C₄Br₂F₆Te (C2/c, No. 15) by rVV10 (remark: doubtful) → mh* (harmonic average over directions) 2.305 m₀
CrRaS₂ (P4/nmm, No. 129) by LDA → magnetic moment 0.97 Bohr magnetons per atom
TiTa5Ge3 (R3), -0.8% biaxial strain in the (0001) plane by HISS → V/N 17.6 Å3/atom
Al₅N₂As₂Sb (Cm, No. 8) by PBEsol → formation enthalpy -0.48 eV per atom
A15 AuV₃, (111) in-plane biaxial strain of +1.5% by r2SCAN → cell parameter a 4.866 angstrom, ρ 10.09 g/cm³, average distance from each atom to its closest neighbor 2.502 angstrom, d_min(V–first shell) 2.433 angstrom, maximum distance from V to its first-shell neighbors 3.045 angstrom, strain component in the direction normal to (111) -1.738 % [measured: unstrained AuV3 (A15, Pm-3n): a = 4.88 Å]
UAgSn (P63/mmc) by PBEsol → transverse wave speed cT in a polycrystalline solid 1.950 km/s, θD from the mean sound velocity 234.8 K
C₂₈H₁₄O₆ (P2₁/c, No. 14), under 8 GPa pressure by SCC-DFTB+LJ (tight binding) (remark: doubtful) → mh* (harmonic average over directions) 4.857 m₀
Ti5Ru6Al (Immm) by r2SCAN → cell parameter a 4.311 angstrom, unit-cell parameter b 6.115 angstrom, cell parameter along the c axis 12.95 angstrom, ρ 8.492 g/cm³, average distance from each atom to its closest neighbor 2.619 angstrom
Zn₄Pd₃CuBa₂ (C222, No. 21), uniaxial strain ε = +2% along [100] by PBEsol → V/N 20.2 Å3/atom
Zn₂Cd₅Se₂Te₅ (R3m, No. 160) by HSE06 → theoretical minimum vertical band gap 1.075 eV
MnFe2Al (F-43m) by LDA (remark: not the ground state; doubtful: the run may have ended in a false, metastable or unconverged electronic or spin state) → formation enthalpy -0.15 eV per atom
LaGa2 (P6/mmm), -3.6% biaxial strain in the (11-20) plane by AM05 → near-Fermi-level density of states (DOS, window half-width ≈ 0.2 eV) 0.618 states/eV per atom, mean Fermi velocity ⟨vF⟩ 4.316 10⁵ m/s, ΔE vs. the undeformed cell 32.12 meV per atom, mean in-plane stress (negative in compression) -6.408 GPa